Simulation summary

1. orthorhombic I9 In4 K3 Na2 (space group Immm): HSE06 with spin-orbit coupling calculated band-gap energy 1.8 eV
2. hexagonal C3 Re4 W1 (space group P-6m2): GGA-PBEsol shear modulus μ 286 GPa, Young's modulus E 701 GPa
3. cubic Co2 Ga2 Sc3 Zr1 (space group Pn-3m), (110) surface plane: r²SCAN E_surf 1.6 J/m^2
4. tetragonal Cu2 O5 Ru1 (space group I4mm): r²SCAN+U+rVV10 B_0 41 GPa
5. Ca5Ta4O15 (space group P321): HSE calculated minimum direct energy gap 5.28 eV
6. triclinic La6 Li2 O26 Si6 Y2 (space group P-1): derived from HSE06, and from the study of self-trapping (r²SCAN, with the carrier's self-interaction removed) calculated band gap minus the self-trapped hole level depth 2.29 eV
7. cubic Mg12 Rh1 Te16 Zn3 (space group I-43m): r²SCAN+rVV10 net magnetic moment μ 0.0 μ_B/atom
8. hexagonal Ni2In (space group P63/mmc), (0001) surface, no spin: r²SCAN E_surf 1.2 J/m^2
9. monoclinic Ga1 Gd2 O6 Sc1 (space group P2_1/c): HSE calculated minimum direct energy gap 6.41 eV, calculated density 7.37 g/cc, signed distance to the hull of all other phases (positive above) 28 meV per atom
10. orthorhombic Cr1 N4 Nb1 Ti2 (space group Cmmm): r²SCAN site magnetic moment (max.) 2.21 Bohr magnetons, saturation magnetic polarisation J_s 0.00 T, unsigned degree of spin polarisation at E_F 0.00 %, lowest energy among non-FM spin configurations, referenced to FM -51 meV per magnetic atom
11. triclinic Se12 Te17 (space group P1): r²SCAN+rVV10 atomic volume 35 Å^3/atom
12. monoclinic C5 Ti2 V4 (space group P2/m): r²SCAN formation enthalpy -0.7 eV per atom
13. Ag2BiBrClF3 (space group P-1), (013) surface: r²SCAN E_surf 0.2 J/m^2
14. tetragonal Ag1 Ba2 In1 Te4 (space group I-42m): r²SCAN+rVV10 calculated band-gap energy 1.3 eV
15. Hf2Te (space group P4/nmm): r²SCAN+rVV10 energy per unit area required to peel a layer from the bulk 29.4 meV/Å², exfoliation energy without dispersion correction 7.7 meV/Å²
16. hexagonal N2 W1 Zn1 (space group P6_3mc): r²SCANh net magnetic moment μ 0.0 μ_B/atom
17. ZnIn16Al14SiP32 (space group P1): r²SCAN+rVV10 atomic volume 23 Å^3/atom
18. Ba3BeO3(O2) (space group P21/m): r²SCAN atomic volume 18 Å^3/atom
19. Rb2Cu2ThS4 (space group C2/m), (10-1) surface: r²SCAN E_surf 0.4 J/m^2
20. orthorhombic Bi1 Mn3 Sn1 (space group Pnma): r²SCAN+rVV10 formation enthalpy 0.0 eV per atom
21. triclinic Au2 S3 Si1 (space group P-1), (001) surface plane: r²SCAN+rVV10 valence band maximum below the vacuum level 5.8 eV
22. Ru3Nb5O16 (space group P-421m), (110) surface: r²SCAN workfunction 5.2 eV
23. hexagonal In1 Nb3 O6 (space group P-62m): r²SCAN+rVV10 calculated band-gap energy 0.2 eV
24. orthorhombic ordered Ga0.75Al0.25Sb0.25As0.75 (space group Pmm2): HSE calculated minimum direct energy gap 1.08 eV, calculated SOC-corrected band gap 0.99 eV, calculated density 4.97 g/cc, signed distance to the hull of all other phases (positive above) 23 meV per atom